* dissociation of adsorbed Si2H6 into adsorbed SiH3SiH2 and H on the Br-covered, Si-terminated Mo3Si(110) surface (7.4 Br nm⁻²), surface cell area 1.35 nm²: rev-vdW-DF2 (remark: not checked against measurements; the layer rearranges into a higher form than its reference, and a lower one may exist; an adsorbed state may be short-lived) reaction energy (each species adsorbed separately) 0.18 eV
* SiF3-OSiH3 cluster model of SiO2 at the third transition state of silicon–oxygen bond scission by HF2⁻ in water, 6 further explicit waters, etchant at 1 mol/L, associative path; at this point: H transfer: ωB97M-V/SMD//B3LYP-D4 Si-O Wiberg bond order (bond to the leaving group) 0.43, intrinsic atomic orbital charge on the central Si 2.00 e, intrinsic atomic orbital charge on the leaving O -0.89 e
* rearranged form of bare monoclinic HfO2(001), then modified (added HCl: 0.9 per nm²), recoil ejection of HfCl from the surface, one trajectory at a recoil energy of 18.75 eV, collective outward-normal kick to HfCl including bridging ligands, 5 Hf-O and 1 Cl-Hf surface bonds, Hf 1.97 Å below the highest atom, 1.06 nm² cell, 0 K: r2SCAN molecular dynamics angle of its flight from the normal (as the HfClO2 comes clear) 37 degrees, kinetic energy of its lateral motion (as the HfClO2 comes clear) 0.91 eV, kinetic energy of its rotation and vibration (as the HfClO2 comes clear) 1.43 eV, kinetic energy of the slab (as the HfClO2 comes clear) 1.79 eV, largest displacement in the slab (as the HfClO2 comes clear) 1.14 Å
* α-cristobalite SiO2(101) with 4.9 Q3 silanols (single Si-OH) per nm², reaction O-Ti(C5H5)(NMe2)2* + O3 → O-Ti(NMe2)2(C5H5O3)* (oxidant's insertion; following O-H* + TiCp(NMe2)3 → O-Ti(C5H5)(NMe2)2* + HNMe2; the grafted Ti is bonded to one O of the surface), 1.63 nm² surface cell: transition-state theory on rev-vdW-DF2//r2SCAN+rVV10 (remark: not checked against measurements; a higher saddle may lie on the way; one determinant describes ozone poorly) log10 of the rate of crossing the barrier in s⁻¹ (from the gas at 1 Torr, per free site, 200 °C) 3.4, log10 of the rate of crossing the barrier in s⁻¹ (from the gas at 1 Torr, per free site, 300 °C) 3.0, log10 of the rate of crossing the barrier in s⁻¹ (from the gas at 1 Torr, per free site, 400 °C) 2.8
* amorphous CaMgSi2O6, reaction Si-O + NH3 → Si-NH2 + H-O of one molecule with one Si-O bond, at one 1.7 Å bond picked for a low transition state, with the attacked Si bonded to 5 O, and the leaving O to 2 Si at an angle of 126° to the bond: PBE0-D3(BJ) on r2SCAN+rVV10 geometries (remark: a learned potential made the glass) calculated gap of the cell at Γ (before the molecule comes) 6.59 eV, calculated gap of the cell at Γ (with the molecule beside it, before it reacts) 6.65 eV, calculated gap of the cell at Γ (at the transition state) 6.46 eV, calculated gap of the cell at Γ (in the product) 6.74 eV
* cubic Y2O3 (space group Ia-3), Zn on Y's site, charge +2, spin 3/2, on the Y site with 6 O at a mean 2.28 Å, about C3 symmetry, nucleus: Y with 6 O at 2.20 to 2.39 Å, 2.39 Å from the atom with the most spin, mean of 3 alike: DD-PBE0 on HSE06 geometries (remark: a lower, rearranged state exists; the ground state is unsure; the isotropic part lacks core polarization) isotropic ⁸⁹Y hyperfine coupling a 2.19 MHz, axial ⁸⁹Y hyperfine coupling b (A∥ = a + 2b) -0.38 MHz
* N interstitial defect near the interface between SiO2 and the underlying Si3N4, 1.7 Å from interface 1 in a-SiO2, bonded to 3 Si for q = +1 and to 2 Si for q = -3: HSE (remark: one site in one model; the defect moves or rebonds away from this site; its depth differs with its charge; this method missed its lab check) isotropic N-14 hyperfine coupling of the atom with the most spin (charge state -2) 22.6 MHz
* individual platinum atom adsorbed on the (0001) surface of ruthenium under an equibiaxial compressive strain of 1.5%: r2SCAN+rVV10 distance to the nearest Ru atom (at the easiest hop's saddle) 2.48 Å, height above the clean surface's outermost atom (at the easiest hop's saddle) 2.05 Å, Bader charge (at the easiest hop's saddle) -0.38 e, magnitude of its Hirshfeld spin moment (at the easiest hop's saddle) 0.00 μB
* amorphous In-Ga-Zn oxide (In:Ga:Zn = 3:1:2), O atom (bonded to 1 In, 1 Ga and 1 Zn; 2.84 Å from the defect) at an O vacancy holding one H (charge -1; as H on metal; the missing O was bonded to 1 In and 2 Zn; nearest metals Zn at 1.8 Å, Zn at 2.0 Å, In at 2.1 Å, In at 3.3 Å and Ga at 3.4 Å): LAK on r2SCAN geometries (remark: such values missed their lab check; a learned potential made the glass; it may ionize in a larger cell; metals trap two of the electrons, and in HSE06 such forms are almost never as stable as charge +1) quadrupole coupling C_Q of ¹⁷O 4.02 MHz
* Ti-substituted InP (F-43m, 3.12% Ti occupancy on the In site, 6.1×10²⁰ cm⁻³), periodic charge-neutral dopants, lattice of the undoped crystal from vdW-corrected r2SCAN (rVV10), site point group -42m, no spin-orbit coupling: TASK on r2SCAN geometries (remark: not checked against measurements; another form is close in energy, and other methods may prefer it) mean energy of the majority-spin Ti d level in the conduction band (above the valence band edge) 2.25 eV, bottom of the majority-spin Ti d level in the conduction band (above the valence band edge) 2.01 eV, top of the majority-spin Ti d level in the conduction band (above the valence band edge) 2.54 eV, filling of the majority-spin Ti d level in the conduction band 0.0 %, share on Ti of the majority-spin Ti d level in the conduction band 62 %
* Ni_ad on free-standing ML 2H-WSe2 at 4% tensile biaxial strain: dielectric-dependent range-separated hybrid r2SCAN most stable charge with Fermi level in mid gap 0.00 e, highest stable charge 1 e, lowest stable charge 0.00 e
* Si, Au_Si–S_Si pair, charge 0, spin 1/2, about Cs symmetry, nucleus: Si with 4 Si at 2.36 to 2.37 Å, 3.8 Å from the atom with the most spin, mean of 2 alike: HSE net spin on the atom (in its Voronoi cell) 0.045 electrons, net s spin on the atom (in its PAW sphere) 0.003 electrons, net p spin on the atom (in its PAW sphere) 0.009 electrons, net d spin on the atom (in its PAW sphere) 0.004 electrons
* vapor-phase conversion of Ga(C2H5)3 and GeH4 into GaH(C2H5)2 and GeH3CH2CH3 by exchange of ligands: ωB97X-D3(BJ) reaction entropy at 298 K and 1 bar 31.9 J/(mol K), zero-point contribution to the reaction enthalpy 2.3 kJ/mol
* N-adlayer-covered stepped Ir(211), N at a coverage of 5.5 × 10¹⁸ atoms m⁻²: rev-vdW-DF2 (remark: this method missed its lab check on pure metals; metastable, as a structure with two adatoms bonded lies lower) mean adsorption energy per N atom (N taken from gaseous NH3 minus 3/2 H2, negative if exothermic) 0.61 eV
* amorphous InGaZnO4 generated with a cooling rate of 270 K/ps, O atom (bonded to 1 In, 2 Ga and 1 Zn; 2.93 Å from the defect) at interstitial H (charge +1; as a hydroxyl; nearest metals Ga at 2.4 Å, Zn at 2.5 Å, Ga at 3.2 Å, Ga at 3.3 Å and In at 3.4 Å): LAK on r2SCAN geometries (remark: such values missed their lab check; a learned potential made the glass) quadrupole coupling C_Q of ¹⁷O -1.62 MHz
* H/GaAs(110) with 8.9 H atoms nm⁻² adsorbed on the originally clean surface, removal of one surface atom as AsH3(g), 1.35 nm² surface cell: rev-vdW-DF2//r2SCAN+rVV10 (remark: not checked against measurements; an upper bound) removal energy (at the easiest site found, with any ligands taken from the surface) 2.10 eV
* rhenium-doped 2H-MoTe2 (P63/mmc) at a doping level of 4.1×10²⁰ atoms/cm³ (3.12% Mo-site substitution), bulk, supercell with neutral dopants, fixed undoped r2SCAN+rVV10 lattice, Wyckoff site symmetry mm2, spin-orbit coupling omitted: r2SCAN on r2SCAN+rVV10 geometries (remark: not checked against measurements; another form is close in energy, and other methods may prefer it) energy of the conduction valley at K relative to the band edge (undoped host) 0.139 eV, change on doping in the energy of the conduction valley at K relative to the band edge -0.005 eV, depth of the valence valley at K below the valence band edge (undoped host) 0.071 eV, change on doping in the depth of the valence valley at K below the valence band edge -0.007 eV
* amorphous In-Ga-Zn oxide (In:Ga:Zn = 1:3:2), O atom (bonded to 2 Ga and 1 Zn; 2.49 Å from the defect) at an O vacancy (charge +2; the missing O was bonded to 2 Ga and 1 Zn; nearest metals Ga at 2.0 Å, Zn at 2.2 Å, Ga at 2.2 Å, Ga at 2.9 Å and Ga at 2.9 Å): r²SCAN (remark: not checked against measurements; a learned potential made the glass; without the cell's charged background, about 0.2 eV higher per unit of positive charge; with the core hole its sign may differ) initial-state O 1s binding-energy shift (relative to its element's mean in the defect-free film) 0.41 eV, initial-state O 1s binding-energy shift (relative to the same atom without the defect) 0.67 eV
* the gas-phase protolysis TiCp(OH)2Cl + H2O → TiCp(OH)3 + HCl: PBE0-D3(BJ)//ωB97X-D3(BJ) (remark: the same calculation in ωB97M-V missed its lab check on transition metals' reaction enthalpies) reaction enthalpy at 298 K 46.1 kJ/mol
* bare hexagonal La2O3(0001), C atom (bonded to O and 2 C, and to O of the surface) of intact adsorbed hexafluoroacetylacetone (enol), coverage 0.83 per nm²: r2SCAN ΔSCF on r2SCAN+rVV10 geometries (remark: its lab check passed, but had no case like this; a little less sure, as it converged slowly) core-level C 1s binding energy (from the vacuum level of the adsorbate-free surface, calibrated to one measured line) 293.10 eV
* Ti-Al compound TiAl3 (space group #139), Be diffusion by exchange with a vacancy, on the Al sublattice, in a pair with one Al vacancy: PBEsol on r2SCAN geometries (remark: the same calculation in r2SCAN missed its lab check) activation energy of diffusion at a fixed vacancy concentration 1.03 eV
* Li-Ta codoped zincblende GaN with 16.7% and 16.7% of the cations replaced, respectively, zero external stress, random alloy modelled by one Ga32Li8Ta8N48 SQS: r2SCAN+rVV10 effective coordination number of N 3.8, mean bond length of N 1.959 Å
* the reaction chd* → cyclo[CH2CHCHCHCHCH]* + H* on Mo(110) precovered with 10.7 CO per nm², 1.12 nm² cell, chd: 1,3-cyclohexadiene: rev-vdW-DF2 (remark: this method missed its lab check on clean surfaces' barriers; any barrier to entering the layer is left out) energy of the transition state relative to the gas-phase reactant -0.05 eV
* Ni(dmap)2 adsorbed on Ni/Si-terminated NiSi(111) precovered with 10.4 O per nm², 1.54 nm² cell, dmap: 1-dimethylamino-2-propoxide: r2SCAN+rVV10//rev-vdW-DF2 (remark: the same calculation in rev-vdW-DF2 missed its lab check on clean surfaces; the surface itself rearranges; the layer rearranges into a lower form than its reference; an adsorbed state may be short-lived; the layer has a lower arrangement that the search missed; may include a further rebuilding of the surface; the clean surface was searched harder than the layer; it binds differently on the clean surface) change in adsorption energy from the clean surface (positive if weaker) 1.37 eV
* INT1 of H2O2 oxidation of the Ga-P bond in the GaP cluster model Ga(OH)2(H2O)-PH2 in water, 4 further explicit waters, etchant at 1 mol/L, multistep oxidation; at this point: with the bond whole and a new group other than water on the metal: ωB97M-V/SMD//B3LYP-D4 Ga-P Wiberg bond order (bond to the leaving group) 0.95, intrinsic atomic orbital charge on the central Ga 1.09 e, intrinsic atomic orbital charge on the leaving P -0.21 e
* V_As–H complex near the interface of Al2O3 with In-terminated InAs(001), 2.0 Å into the InAs from interface 1, its upper cation-terminated (001) face against Al2O3: TASK (remark: one site in one model; one charge is only metastable; includes a wider rearrangement of the stack; its depth differs with its charge; the same calculation in HSE06 missed its lab check) transition level above valence band of InAs (+2/+1) 0.81 eV, transition level above valence band of InAs (+1/0) -0.06 eV, transition level above valence band of InAs (0/-1) 1.24 eV
* titanium silicide Ti5Si3 (space group #193), Ar at a vacancy trap on the Ti sublattice, energetically most favorable Ti site: r²SCAN (remark: not checked against measurements; includes the vacancy's move to another kind of site) log10 of the vacancies per host atom needed to trap half of the Ar (100 °C) -13.7, log10 of the vacancies per host atom needed to trap half of the Ar (400 °C) -8.3, log10 of the vacancies per host atom needed to trap half of the Ar (800 °C) -5.8
* decomposition of adsorbed SiBr2I2 to adsorbed SiBr2I and adsorbed I on silicon-terminated TiSi(210) (indexed with b < c < a): optB88-vdW//rev-vdW-DF2 (remark: not checked against measurements; an adsorbate has partly split) reaction energy (each species adsorbed separately) -0.85 eV
* the aqueous cleavage of the Si-O bond of Si(OH)3-OB(OH)2 (a cluster model of borosilicate glass) by HF with HCl, 3 further explicit waters, etchant at 1 mol/L, its parts already together, an alternative to the lowest path found, associative path: PBE0-D3(BJ)/SMD//B3LYP-D4 (remark: this method missed its lab check) Gibbs energy barrier at 25 °C (largest rise from the reactants or any minimum reached first) 54.1 kJ/mol
* interstitial H atom in the vicinity of the a-Al2O3/a-SiO2 interface, host a-SiO2, depth from interface 1: 4.7 Å, bonded neighbors: 1 O at q = +1, 1 Si at q = -1, Fermi level: VBM of a-Al2O3, reservoir: H2 molecules: HSE (remark: one site in one model; not converged with the cell's size; not checked against measurements) formation energy (charge -1) 5.24 eV
* bulk GaN (P63mc) in which zirconium occupies 6.25% of the gallium positions (impurity density 2.7×10²¹ cm⁻³), periodic charge-neutral doping, pristine r2SCAN lattice constants, SOC not included: r²SCAN (remark: not checked against measurements; dopant states pin the Fermi level, so the carrier count is an estimate) magnetic moment per dopant 0.28 μB, magnetic moment on Zr 0.15 μB, magnetic moment on Zr's neighbors -0.01 μB
* non-crystalline In-Zn oxide of metal composition In:Zn = 2:1, Zn atom (bonded to 4 O; 2.42 Å from the defect) at interstitial H (charge +1; as a hydroxyl; nearest metals Zn at 2.3 Å, Zn at 2.4 Å, In at 2.7 Å, Zn at 2.9 Å and In at 2.9 Å): r²SCAN (remark: not checked against measurements; a learned potential made the glass; without the cell's charged background, about 0.2 eV higher per unit of positive charge; with the core hole its sign may differ) initial-state Zn 1s binding-energy shift (relative to its element's mean in the defect-free film) 0.27 eV, initial-state Zn 1s binding-energy shift (relative to the same atom without the defect) 0.17 eV